Computed values

Q: What does r²SCAN give for the Li-Hf-Pt-Ga compound LiHfPtGa (F-43m)?
A: The hole conductivity effective mass (directional harmonic mean) is 0.565 m₀ and the median ħω of optical transitions is 3.611 eV.

Q: What does GGA-PBEsol give for the barium hafnium tantalum oxide BaHfTa2O8 (P-3m1)?
A: The hole conductivity effective mass (directional harmonic mean) is 2.951 m₀, the G_Hill is 23.12 GPa, the Hill-averaged Young's modulus is 62.20 GPa, the c11 is 118.8 GPa and the c12 is 73.98 GPa.

Q: What does r²SCAN give for half-Heusler TiPtGe (+1.2% (110) biaxial strain)?
A: The hole conductivity effective mass (directional harmonic mean) is 0.609 m₀, the strain energy is 4.383 meV per atom and the mean in-plane stress σ∥ (positive = tensile) is 3.271 GPa.

Task: estimate the PBEsol+D3(BJ) result for C16H10ZnN4O2 (P-1) (P = 1 GPa).
Answer: hole conductivity effective mass (directional harmonic mean) 2.111 m₀

Task: estimate the r²SCAN result for NaSbSeTe (R3m) (remark: doubtful).
Answer: hole conductivity effective mass (directional harmonic mean) 0.549 m₀

Task: estimate the r²SCAN result for Mg2TeO5 (Cmcm).
Answer: hole conductivity effective mass (directional harmonic mean) 2.337 m₀ and median ħω of optical transitions 10.42 eV

Task: estimate the GGA-PBEsol result for Y2Si2S7 (C2/m).
Answer: hole conductivity effective mass (directional harmonic mean) 0.783 m₀, G_Hill 21.93 GPa, Hill-averaged Young's modulus 57.48 GPa, Poisson's ratio (Hill) 0.311 and polycrystalline longitudinal elastic wave velocity vl 5.232 km s⁻¹

Task: estimate the r2SCAN+D3(BJ) result for C10H4F2O2S (Pnma) (P = 6 GPa).
Answer: hole conductivity effective mass (directional harmonic mean) 2.476 m₀

Q: What does r2SCAN+D4 give for C5H7N11O6 (P-1) (remark: doubtful)?
A: The hole conductivity effective mass (directional harmonic mean) is 4.980 m₀.

Q: What does GGA-PBEsol give for ordered RbO4I0.5Br0.5 (I-4m2)?
A: The hole conductivity effective mass (directional harmonic mean) is 3.799 m₀.

Q: What does GGA-PBEsol give for RbBrI6 (R-3m)?
A: The hole conductivity effective mass (directional harmonic mean) is 1.435 m₀.

In experiments on unstrained ZnGeP2 (chalcopyrite, I-42d), the hole mass is 0.5 m_e.
Q: What does r²SCAN give for chalcopyrite zinc germanium phosphide (I-42d) ((110) biaxial strain, ε∥ = -1.5%, ε⊥ = 0)?
A: The hole conductivity effective mass (directional harmonic mean) is 0.230 m₀, the strain energy is 6.294 meV per atom and the mean in-plane stress σ∥ (positive = tensile) is -3.405 GPa.

Task: estimate the vdW-DF-C09 result for HgB4O7 (Cmcm).
Answer: hole conductivity effective mass (directional harmonic mean) 1.701 m₀

Task: estimate the LAK result for Al4BP5 (I-4m2).
Answer: hole conductivity effective mass (directional harmonic mean) 0.401 m₀

Q: What does GLLB-SC give for ordered In0.5Al0.5P0.5As0.5 (Pmm2) (P = 1.5 GPa)?
A: The hole conductivity effective mass (directional harmonic mean) is 0.253 m₀.

Q: What does GGA-PBEsol give for the potassium lead bromide K2PbBr4 (C2/m)?
A: The hole conductivity effective mass (directional harmonic mean) is 0.994 m₀.